Calculated properties

formula  symmetry  system  method  remark  result
cubic nickel monoaluminide  Pm-3m  O–O complex, with each O sitting off-centre in its own Ni vacancy,, CsCl-type structure, 108-site supercell  DFT-r2SCAN  not checked against measurements; may include binding to the vacancy beside O; the two sharing one site, which wasn't tried, may be lower; the interaction reaches far, so further shells and periodic images may matter; only an order of magnitude, with no vibrational entropy  log10 of the equilibrium pairing constant (the pairs' concentration over the product of the lone atoms', all per host atom, in dilute solution at 100 °C) 17.7; log10 of the equilibrium pairing constant (the pairs' concentration over the product of the lone atoms', all per host atom, in dilute solution at 400 °C) 9.6
bond scission of adsorbed HCOOH that gives CHOH* and O* on copper (111)  -  -  harmonic transition-state theory on optB88-vdW//rev-vdW-DF2  the same calculation in rev-vdW-DF2 missed its lab check on barriers  log10 of the forward rate constant in s⁻¹ (200 °C) -7.8; log10 of the forward rate constant in s⁻¹ (300 °C) -4.4; log10 of the forward rate constant in s⁻¹ (400 °C) -2.0; log10 of the backward rate constant in s⁻¹ (300 °C, per site at unit coverages) 10.4; log10 of the reaction probability per collision from the gas (300 °C) -16.5
Al substituting for Sc at the coincidence interface of Al3Sc(111) with N-terminated TiN(111)  -  one antisite atom per 0.87 nm², matched at 1:4 surface cells, rotated by 0°, TiN strained by -3.4% and -3.4%  DFT-r2SCAN  not checked against measurements; an idealized interface, with no sites tried inside the TiN; may not be fully relaxed; the conductor would break within itself first  free-surface segregation energy from a substitutional site in bulk Al3Sc (negative if bound) (antisite atom on the Al3Sc fracture surface) -0.88 eV
amorphous In-Ga-Zn-O (In:Ga:Zn = 2:1:1)  -  O atom (bonded to 3 In; 3.77 Å from the defect) at interstitial H (charge +1; as a hydroxyl; nearest metals Zn at 2.2 Å, Ga at 2.4 Å, Zn at 2.4 Å, In at 2.6 Å and In at 2.8 Å)  DFT-r2SCAN  such values missed their lab check; a learned potential made the glass  quadrupole coupling C_Q of ¹⁷O 4.29 MHz; field-gradient asymmetry η 0.28
gas-phase dissociative ionization e⁻ + AsH2(NEtMe) → AsH(NEtMe)⁺ + H + 2 e⁻  -  -  B2GP-PLYP-D3(BJ)//ωB97X-D3(BJ)  not checked against measurements  thermochemical threshold energy at 0 K 9.31 eV
amorphous InZnO_x (In/Zn = 1/1)  -  O atom (neighbours Zn at 1.96 Å (which has 4 O), In at 2.08 Å (6 O), In at 2.17 Å (5 O), Zn at 2.31 Å (5 O); 2.68 Å from the defect) at an O vacancy (charge 0; the missing O was bonded to 2 In and 1 Zn; nearest metals In at 1.7 Å, Zn at 1.7 Å, In at 1.8 Å, Zn at 3.4 Å and Zn at 3.5 Å), 1 eV smearing, energy calibration from the experimental ZnO peak position  r2SCAN with half a core hole  such values missed their lab check; a learned potential made the glass  onset of the O K-edge absorption (where the cross-section reaches 0.25 Mb) 530.80 eV; centroid of the O K-edge absorption (over 528 to 548 eV) 538.34 eV; peak energy of the O K-edge absorption (1st of 4 peaks) 532.9 eV; peak energy of the O K-edge absorption (2nd of 4 peaks) 534.6 eV; peak energy of the O K-edge absorption (3rd of 4 peaks) 537.9 eV; peak energy of the O K-edge absorption (4th of 4 peaks) 542.6 eV
originally adsorbate-free amorphous Al2O3 following oxygen-to-chlorine exchange (7.2 O removed per nm², 2 Cl added per O removed)  -  cell area 1.11 nm²  r2SCAN+rVV10  a rebuilt layer, which a real surface needn't reach; one patch of a glass that a learned potential made  mean Bader charge before the modification (lifted surface Al bonded to 4 Cl of the added atoms) 2.58 e; mean Bader charge after the modification (lifted surface Al bonded to 4 Cl of the added atoms) 2.47 e
amorphous In-Ga-Zn-O (In:Ga:Zn = 1:1:4)  -  Zn atom (bonded to 4 O; 2.47 Å from the defect) at interstitial H (charge +1; as a hydroxyl; nearest metals Ga at 2.5 Å, Zn at 2.5 Å, Zn at 2.5 Å, Zn at 2.6 Å and Zn at 2.9 Å)  DFT-r2SCAN  such values missed their lab check; a learned potential made the glass  quadrupole coupling C_Q of ⁶⁷Zn -20.4 MHz; field-gradient asymmetry η 0.84
gaseous RhI2⁻  -  triplet, anion of: rhodium diiodide  r2SCAN-D4//ωB97X-D3(BJ)  the singlet is spin-contaminated, so the true gap is probably about twice this  electronic energy of the singlet relative to the triplet 0.50 eV
neutral Fe atom interacting with a neutral Ni atom in vacuum  -  lowest-energy electronic solution found, vs. two non-interacting atoms  scalar-relativistic ωB97M-V  not checked against measurements  interaction energy (0.25 Å apart) 7816.3 eV; interaction energy (0.3 Å apart) 5047.8 eV; interaction energy (0.35 Å apart) 3440.5 eV; interaction energy (0.4 Å apart) 2424.4 eV; interaction energy (0.45 Å apart) 1662.2 eV; interaction energy (0.5 Å apart) 1157.3 eV
reaction NiCp2* → Ni(Cp)* + (Cp)* on Ni/Si-terminated NiSi(111) precovered with 1.9 (Cp) per nm²  -  A = 1.54 nm²  harmonic transition-state theory on RPBE//rev-vdW-DF2  any barrier to entering the layer is left out; DFT didn't follow the whole path; may be too fast, as any rise to the separated fragments isn't counted  log10 of the reaction probability per collision from the gas (300 °C, if the layer doesn't block it) -21.2
first transition state in the aqueous cleavage of the Si-N bond of Si(NH2)(OH)2-NHSiH3 (a cluster model of silicon nitride) by HF with H3O⁺  -  3 further explicit waters, etchant at 1 mol/L, its parts already together, associative path; at this point: Si-F forms  ωB97M-V/SMD//B3LYP-D4  -  Si-N Wiberg bond order (bond to the leaving group) 0.84; intrinsic atomic orbital charge on the central Si 1.87 e; intrinsic atomic orbital charge on the leaving N -1.19 e; Si-F Wiberg bond order (forming bond) 0.10
wurtzite beryllium oxide  -  Co_i center  r2SCAN with HSE06 band edges  a lower state may be missing; the guest may have taken a host atom's site; less sure for a partly filled d or f shell; the host's gap may be too narrow  transition level above valence band (+2/+1) 3.41 eV; transition level below conduction band (+2/+1) 6.15 eV
single K atom on freestanding 1H-MoS2 monolayer with two adjacent S vacancies in the top S layer  -  adsorption from the upper side, relaxed  r2SCAN+rVV10  -  Bader charge of K 0.88 e; Hirshfeld moment of K 0.01 μB; net spin moment 1 μB; shortest K-S distance 3.33 Å; shortest K-Mo distance 3.71 Å
noncentrosymmetric orthorhombic Pca2₁ polymorph of HfO2  -  (111) film with ε_xx = ε_yy = -2% in the film plane, monodomain, index 1 for the long axis, index 3 for the polarization direction relative to fluorite  DFT-PBEsol  not checked against measurements  piezoelectric constant e33 -1.67 C/m²; piezoelectric constant e31 -1.18 C/m²; piezoelectric constant e32 -1.47 C/m²; piezoelectric constant e15 -0.14 C/m²; piezoelectric constant e24 0.73 C/m²
SiHCl2* → SiCl2* + H* on Co/Si-terminated CoSi2(110)  -  -  harmonic transition-state theory on rev-vdW-DF2  this method missed its lab check on barriers  log10 of the forward rate constant in s⁻¹ (200 °C) 13.0; log10 of the forward rate constant in s⁻¹ (300 °C) 13.0; log10 of the forward rate constant in s⁻¹ (400 °C) 13.1; log10 of the backward rate constant in s⁻¹ (300 °C, per site at unit coverages) 12.7
Ru atom inserted into amorphous LaAlO3  -  charge q = +2, average of all cells  HSE06 on r2SCAN geometries  not checked against measurements; a learned potential made the glass; a lower path may be missing  barrier to migrate 10 Å from its lowest site 3.38 eV
H_i in a-In2O3  -  charge -1, hydroxyl O bonded to In at 2.24, 2.31 and 2.44 Å, next O at 2.46 Å from H  DFT-r2SCAN  a learned potential made the glass; this method's wavenumbers just missed their lab check  harmonic O-H stretch wavenumber 3638 cm-1; O-H bond length 0.972 Å; Bader charge of H 0.57 e
perovskite-type BaTiO3 in which aluminum replaces 1 of the titanium atoms and fluorine replaces 1 of the oxygen atoms in 8 formula units  -  most favorable arrangement found, cell and ions relaxed, space group Cm (No. 8), referred to pseudo-cubic axes a ≤ b ≤ c  DFT (LDA)  the same calculation in r2SCAN+rVV10 missed its lab check; the cell is polar, so this may be a frozen ferroelectric's response  soft-mode frequency along a 33 cm-1; soft-mode frequency along b 33 cm-1; soft-mode frequency along c 173 cm-1; soft-mode share of the ionic permittivity along a 0.65; soft-mode share of the ionic permittivity along b 0.65; soft-mode share of the ionic permittivity along c 0.30
Hf0.5Zr0.5O2 (polar orthorhombic Pca2₁) doped with Sr on 3.12% of the cation sublattice and charge-balanced by vacancies on 1.56% of O sites  -  (001) epitaxial film, +2% biaxial strain, alloy modeled by one Zr16Hf15SrO63 SQS  DFT (LDA)  not checked against measurements  mean static permittivity (at fixed strain) 25.1; static permittivity normal to the film (at fixed strain) 25.7; mean optical permittivity 5.27; static permittivity along the long axis a (at fixed strain) 21.9; static permittivity along b (at fixed strain) 27.9; static permittivity along the polar axis c (at fixed strain) 25.7
cubic Y2O3  Ia-3  interstitial H  DFT-HSE06  a lower state may be missing  highest stable charge 1 e; lowest stable charge -1 e
Si52N56H16 model of Si-rich a-SiN:H with 13% hydrogen content  -  reaction Si-H + H2O → Si-OH + H2 of one molecule with one Si-H bond, at one 1.48 Å bond picked as typical, with the attacked Si bonded to 1 H, 2 N and 1 Si, and the leaving H to 1 Si  rev-vdW-DF2 on r2SCAN+rVV10 geometries  barely checked against measurements; the glass is a bond-switching model; probably about 0.2 eV too low, to judge by coupled cluster on molecules  transition-state energy (relative to the free gas and the empty glass) 1.35 eV; activation barrier (from the molecule's lowest state beside the bond) 1.39 eV
amorphous In-Ga oxide (In:Ga = 1:2)  -  O atom (bonded to 2 In and 1 Ga; 3.35 Å from the defect) at an O vacancy holding two H (charge 0; as two H on metals; the missing O was bonded to 1 In and 2 Ga; nearest metals Ga at 1.9 Å, In at 2.4 Å, In at 3.1 Å, Ga at 3.3 Å and Ga at 3.4 Å)  LAK on r2SCAN geometries  such values missed their lab check; a learned potential made the glass; includes a lasting rearrangement of the glass  quadrupole coupling C_Q of ¹⁷O 4.18 MHz
gaseous PtHMe3  -  name: hydridotrimethylplatinum  B2GP-PLYP-D3(BJ)//ωB97X-D3(BJ)  not checked against measurements  vertical ionization energy 8.31 eV; adiabatic ionization energy 7.73 eV; vertical electron affinity 0.44 eV; adiabatic electron affinity 1.41 eV; anion vertical detachment energy 2.40 eV